ordered Cd0.8Hg0.2S0.6Te0.4(010) [Cm], d_slab = 4.3 Å; HISS; computed bandgap: 3.1 eV
Sc2AlN3 [C2/m]; DD-r²SCANH; computed bandgap: 1.6 eV
Sc3Cu3SeS5 [P31m]; MACE-MPA-0 (machine-learned potential); speed of sound (shear waves, polycrystal): 2.846 km s⁻¹; Debye temperature ΘD from the average sound velocity: 356.0 K
WCrO4 [Cmmm]; BLYP (remark: not the ground state); mean density of states in a window of roughly ±0.4 eV centred on EF: 0.272 states/eV per atom; DOS spin polarization near EF: -1.41 %; largest on-site spin moment: 2.774 Bohr magnetons
VCrMnGe [F-43m]; r²SCAN+rVV10 (remark: doubtful); mean density of states in a window of roughly ±0.2 eV centred on EF: 0.516 states/eV per atom; Fermi-surface average of vF: 2.597 10⁵ m/s; DOS spin polarization near EF: -99.83 %; largest on-site spin moment: 1.796 Bohr magnetons
Pd8Al2Sb(100) [C2/m], d_slab = 19.8 Å; HSE06; mean density of states in a window of roughly ±0.2 eV centred on EF: 0.327 states/eV per atom
CaLa2In9 [P4/mmm], neutral La vacancy (V_La), calculated in a cell of 24 atoms; PBEsol; mean density of states in a window of roughly ±0.4 eV centred on EF: 0.542 states/eV per atom
Ag3Al, (11-20) film, about 9 Å thick; PBEsol; mean density of states in a window of roughly ±0.2 eV centred on EF: 0.316 states/eV per atom
MgSc3Ni2 [P4/mmm]; PET-OMat-S (machine-learned potential); formation energy: -0.4 eV/atom
Cu4ZnAl3 [Pmma], Sn dopant on an Al site (Sn_Al) (site 1 of 3), 1 in every 12 substituted; HSE06 (remark: doubtful); substitution energy: 1.3 eV
In2F3 [C2/m]; HSE06; minimum nearest-neighbour distance: 2.169 Å
nickel(IV) oxide (NiO2), F dopant on an O site (F_O) in a sheet, 1 in every 24 substituted; r²SCAN+rVV10 (remark: doubtful: differences from other cells or methods may come from unequal k-meshes, smearings or other settings); largest on-site spin moment: 0.342 Bohr magnetons
TiGaO3 [R3c]; HSE06; largest on-site spin moment: 0.887 Bohr magnetons
Co4Pt3Ni(010) [Immm], d_slab = 7.5 Å; PBEsol; mean density of states in a window of roughly ±0.2 eV centred on EF: 1.257 states/eV per atom; DOS spin polarization near EF: -65.13 %; largest on-site spin moment: 2.000 Bohr magnetons
FeRh2Al8, film, in (001) orientation,, slab thickness of about 11 Å, surface indexed in the ordered cell; SCAN+rVV10 (remark: not the ground state); mean density of states in a window of roughly ±0.2 eV centred on EF: 0.246 states/eV per atom; largest on-site spin moment: 1.667 Bohr magnetons
HfNbCS [P-6m2], Ta dopant on a Nb site (Ta_Nb), 1 in every 8 substituted; MACE-MPA-0 (machine-learned potential); substitution energy: -0.1 eV
Ca5Ir3O12 [P-62m]; optB88-vdW (remark: doubtful: it includes the strain energy of another functional's geometry); formation energy: -2.3 eV/atom
CsRbHCl [R3m]; PBEsol+D3(BJ); modulus of rigidity (Hill average): 8.19 GPa; Young's modulus E in the Hill approximation: 20.65 GPa; stiffness matrix element C11: 22.89 GPa; stiffness matrix element C12: 7.80 GPa; stiffness matrix element C13: 11.19 GPa
HfGe3Si2N8 [C2/m], P substituting for N (next to 1 Ge, 1 Hf and 2 Si), 1 in 16; r²SCAN (remark: doubtful: the result may have an error that comes from the set-up or the analysis); ⟨dNN⟩ (dopant site, 4-fold coordination): 2.316 Å
RbKAgP [P21/m], neutral Rb-on-Ag antisite defect (Rb_Ag), calculated in a cell of 32 atoms; r²SCAN; computed widest gap in the density of states around EF: 1.022 eV; computed HOMO-LUMO energy gap ΔEHL: 1.022 eV
Ca2FeO3Br [P4/nmm], two-dimensional crystal, 1-layer-thick film; HISS (remark: not the ground state); net magnetic moment μ: 0.7 μB per atom
magnesium germanium nitride (MgGeN2) [I-42d], (110) surface plane, d_slab = 10.0 Å; PBEsol; ionisation energy: 5.4 eV
Y2CoAg(110) [P4/mmm], d_slab = 9.5 Å; HSE06 (remark: doubtful: it includes the strain energy of another functional's geometry); surface energy σ: 1.2 J/m2
VTe2H [R3m], two-dimensional crystal, thickness of 2 layers; r²SCAN+D3(BJ); computed smallest direct gap: 1.321 eV
Cr2SbTe6(11-20) [P-31m], d_slab = 10.5 Å; PBEsol+DMFT (remark: not the ground state); maximum long-time d-shell magnetic moment in the paramagnetic phase: 3.053 Bohr magnetons; maximum instantaneous local moment of a d shell: 3.368 Bohr magnetons
germanium oxide (GeO2) [C2/m], (001) surface plane, d_slab = 10.6 Å; HISS; ionisation energy: 10.4 eV
Y3Ag3Ga8 [C2/m], Sc dopant on an Y site (Sc_Y) (17-fold site), 1 in every 6 substituted; r²SCAN-L (remark: doubtful: it includes the strain energy of another functional's geometry); substitution energy: 0.6 eV
C8N4H24BrCl [P21]; PBEsol; volume per atom: 9 Å3/atom
Ta2CN [Cmc21], S dopant on a N site (S_N), 1 in every 8 substituted; rev-vdW-DF2; mean density of states in a window of roughly ±0.4 eV centred on EF: 0.486 states/eV per atom
Hf2Sn [I4/mcm]; PBEsol; formation energy: -0.3 eV/atom
cubic indium mononitride, Sb dopant on an In site (Sb_In), 1 in every 16 substituted; r²SCAN; computed HOMO-LUMO energy gap ΔEHL: 0.041 eV
Zn6S3Se2Te [P3m1], neutral Zn vacancy (V_Zn) (site 6 of 6), calculated in a cell of 36 atoms; r²SCAN; mean outward displacement of first-shell atoms from the defect site: 0.000 Å; displacement d_max of the most displaced host atom: 0.184 Å